Computed values

DFT-r2SCAN gives In₃GaN₃Sb (Pmm2, orthorhombic) a formation energy from the elements of 0.04 eV atom⁻¹.

Experiment gives V2O5 (orthorhombic, Pmmn) a formation enthalpy of -1551 kJ/mol (298 K). r²SCAN+D3(BJ) predicts that B-vanadium pentoxide (C2/c, monoclinic) has a formation energy from the elements of -2.43 eV atom⁻¹.

SCAN gives Ca₆PtO₈ (Fm3̄m, cubic) (remark: doubtful: it includes the strain energy of another functional's geometry) a formation energy from the elements of -2.84 eV atom⁻¹.

rSCAN gives SnHg₃S₄ (P4̄3m, cubic) a formation energy from the elements of -0.17 eV atom⁻¹.

r²SCAN+SOC predicts that ScPt₂Ga (I4/mmm, tetragonal) has a formation energy from the elements of -1.03 eV atom⁻¹.

In the lab, ZnSe (F-43m) shows a formation enthalpy of -0.846 eV/atom. DFT-PBEsol gives zinc selenide (ZnSe) (P4₂/mnm, tetragonal) a formation energy from the elements of -0.62 eV atom⁻¹.

DFT-PBEsol predicts that YAu2Tl (Fm-3m) has a formation energy from the elements of -0.59 eV atom⁻¹.

PET-OMat-S (machine-learned potential) predicts that Ti₃RuCd₂ (P4/mmm, tetragonal) has a formation energy from the elements of -0.21 eV atom⁻¹.

PET-OMAD-S (machine-learned potential) gives Zn5S4Te (I-4m2) a formation energy from the elements of -0.71 eV atom⁻¹.

r²SCAN+rVV10 predicts that Zr2TiCu (P4/mmm) has a formation energy from the elements of -0.07 eV atom⁻¹.

optB88-vdW predicts that Co2Ir (P-6m2) (remark: not the ground state) has a formation energy from the elements of 0.07 eV atom⁻¹.

MS0 predicts that Zr₂SiN (R3̄m, rhombohedral) has a formation energy from the elements of -1.05 eV atom⁻¹.

PET-OMAD-S (machine-learned potential) gives BaAl2Te4 (I422) a formation energy from the elements of -0.85 eV atom⁻¹.

PET-MAD-S 1.6 (machine-learned potential) predicts that In4GeSb2Te (I-42m) has a formation energy from the elements of -0.24 eV atom⁻¹.

HSE06+D3(BJ) gives NbPtS₃Se (P3m1, trigonal) a formation energy from the elements of -0.58 eV atom⁻¹.

LAK gives In₂AlPSb₂ (Cm, monoclinic) (remark: doubtful: it includes the strain energy of another functional's geometry) a formation energy from the elements of -0.34 eV atom⁻¹.